Cu7GaAl6O14 [R-3], N on O's site; the study of a defect (r²SCAN, along one configuration coordinate); full width at half-maximum (FWHM) of the defect-related PL band at 300 K: 0.22 eV
Ga2S3 (gallium(III) sulfide) [P-4m2, no. 115], phosphorus-on-sulfur substitution; the study of a defect (r²SCAN+rVV10, along one configuration coordinate); full width at half-maximum (FWHM) of the defect-related PL band at 300 K: 0.48 eV; Huang-Rhys factor of the defect: 28.2
Ag3ScSb2S6 [R-3, no. 148], palladium-on-silver substitution; the study of a defect (r²SCAN, along one configuration coordinate); full width at half-maximum (FWHM) of the defect-related PL band at 300 K: 0.27 eV; Huang-Rhys factor of the defect: 12.1
AlSi3C3N [P3m1, no. 156], magnesium-on-aluminum substitution; the study of a defect (r²SCAN, along one configuration coordinate); full width at half-maximum (FWHM) of the defect-related PL band at 300 K: 0.46 eV; Huang-Rhys factor of the defect: 5.2
TlAlS2 [C2/c], Be on Al's site; the study of a defect (r²SCAN, along one configuration coordinate); full width at half-maximum (FWHM) of the defect-related PL band at 300 K: 0.57 eV; Huang-Rhys factor of the defect: 32.8
CsLaZnTe3 [Cmcm, no. 63], copper-on-zinc substitution; the study of a defect (r²SCAN, along one configuration coordinate); full width at half-maximum (FWHM) of the defect-related PL band at 300 K: 0.32 eV; Huang-Rhys factor of the defect: 26.1
MgAl2TeSeS2 [R3m, no. 160], magnesium antisite on the aluminum site; the study of a defect (r²SCAN+rVV10, along one configuration coordinate); full width at half-maximum (FWHM) of the defect-related PL band at 300 K: 0.49 eV; Huang-Rhys factor of the defect: 25.8
SrLa2Se4 [I-42d], K on Sr's site; the study of a defect (r²SCAN, along one configuration coordinate); full width at half-maximum (FWHM) of the defect-related PL band at 300 K: 0.46 eV; Huang-Rhys factor of the defect: 38.2
Cs3AgCu2Te2S [Cmcm, no. 63], nickel-on-copper substitution; the study of a defect (r²SCAN, along one configuration coordinate); full width at half-maximum (FWHM) of the defect-related PL band at 300 K: 0.32 eV; Huang-Rhys factor of the defect: 36.3
KZnScSeS2 [Cmc21, no. 36], phosphorus-on-sulfur substitution; the study of a defect (r²SCAN, along one configuration coordinate); full width at half-maximum (FWHM) of the defect-related PL band at 300 K: 0.42 eV; Huang-Rhys factor of the defect: 20.2